r²SCAN on HSE06 geometries gives a Pd substitutional on Si in beta-silicon nitride (space group P63/m, hexagonal) (charge -2, spin 1, about Cs symmetry, nucleus: Si with 4 N at 1.64 to 1.77 Å, 2.95 Å from the atom with the most spin, mean of 2 alike) a Voronoi atomic spin population ρ of 0.012 electrons.